DFT results

Within HSE06 hybrid DFT, a nearest-neighbor Va_{O}–As_{Si} pair in α-quartz SiO₂ (P3₂21, No. 154) (charge 0, spin 1/2, about C1 symmetry, nucleus: O with 1 Si at 1.62 Å and 1 As at 1.78 Å, 3.91 Å from the atom with the most spin) is found to have an isotropic part of the ¹⁷O hyperfine tensor of -15.1 MHz, a ¹⁷O dipolar hyperfine coupling T (A∥ = a_iso + 2T) of -3.20 MHz, a ¹⁷O quadrupole coupling constant of -6.93 MHz, an electric field gradient asymmetry parameter of 0.32, a site spin magnetisation (Voronoi-cell integration) of 0.013 electrons and a local s-channel spin population (PAW-sphere projection) of 0.002 electrons.
The Al_{Zr} defect in monoclinic ZrO₂ (P2₁/c, No. 14) (charge 0, spin 1/2, about C1 symmetry, nucleus: O with 1 Al at 2.11 Å and 2 Zr at 2.32 to 2.34 Å, with the most spin) was studied in DD-PBE0 on HSE06 geometries (remark: a lower, rearranged state exists), where its isotropic part of the ¹⁷O hyperfine tensor equals -45.6 MHz, its ¹⁷O dipolar hyperfine coupling T (A∥ = a_iso + 2T) equals -127 MHz, its ¹⁷O quadrupole coupling constant equals -14.4 MHz and its site spin magnetisation (Voronoi-cell integration) equals 0.874 electrons.
Within PBEsol on HSE06 geometries, a nearest-neighbor Nᵢ–Nᵢ pair in baddeleyite-type HfO₂ (charge -1, spin 1/2, about Ci symmetry, nucleus: O with 3 Hf at 2.03 to 2.22 Å and 1 N at 2.18 Å, 2.18 Å from the atom with the most spin, mean of 2 alike) is found to have an isotropic part of the ¹⁷O hyperfine tensor of 1.30 MHz, a ¹⁷O dipolar hyperfine coupling T (A∥ = a_iso + 2T) of 0.24 MHz, a ¹⁷O quadrupole coupling constant of 1.49 MHz and a site spin magnetisation (Voronoi-cell integration) of -0.002 electrons.
A nearest-neighbor Va_{O}–Va_{Al} pair in θ-Al₂O₃ (C2/m, No. 12) (charge 0, spin 1/2, on the Al site with 4 O at a mean 1.77 Å and the O site with 3 Al at a mean 1.83 Å, about Cs symmetry, nucleus: O with 2 Al at 1.89 Å, with the most spin) was studied in r²SCAN on HSE06 geometries (remark: in a test radical the isotropic part was over 25% off the all-electron value), where its isotropic part of the ¹⁷O hyperfine tensor equals -102 MHz and its ¹⁷O dipolar hyperfine coupling T (A∥ = a_iso + 2T) equals -128 MHz.
Within HSE06 hybrid DFT, Ga on Zn's site next to a vacancy of Zn in wurtzite ZnO (P63mc) (charge 0, spin 1/2, about C1 symmetry, nucleus: O with 3 Zn at 2.00 to 2.01 Å, with the most spin) is found to have an isotropic part of the ¹⁷O hyperfine tensor of -55.4 MHz, a ¹⁷O dipolar hyperfine coupling T (A∥ = a_iso + 2T) of -126 MHz, a ¹⁷O quadrupole coupling constant of -13.2 MHz, an electric field gradient asymmetry parameter of 0.01, a site spin magnetisation (Voronoi-cell integration) of 0.857 electrons and a local s-channel spin population (PAW-sphere projection) of 0.013 electrons.
The Cu_{Hf} defect in HfZrO₄ (Pc, No. 7) (polar orthorhombic phase, Hf and Zr in alternate (001) planes, charge -1, spin 1, about C1 symmetry, nucleus: O with 1 Cu at 2.09 Å, 1 Hf at 2.13 Å and 2 Zr at 2.13 to 2.25 Å, 2.09 Å from the atom with the most spin) was studied in r²SCAN on HSE06 geometries (remark: in a test radical the isotropic part was over 25% off the all-electron value), where its isotropic part of the ¹⁷O hyperfine tensor equals -25.6 MHz and its ¹⁷O dipolar hyperfine coupling T (A∥ = a_iso + 2T) equals -12.3 MHz.